1. Pca2_1 ZrO₂ (010) slab in vacuum (6 cation layers), polar axis c, 2×1 cell, bare, 1 Ge for Zr per 54 Å² cell, dopants in the outermost cation layer: r2SCAN on r2SCAN+rVV10 geometries (remark: not checked against measurements) solution energy (taking up rutile GeO2 and giving off monoclinic ZrO2) -0.242 eV per Ge, change on doping in the vacuum-level step (face near the dopants minus far face) -0.19 eV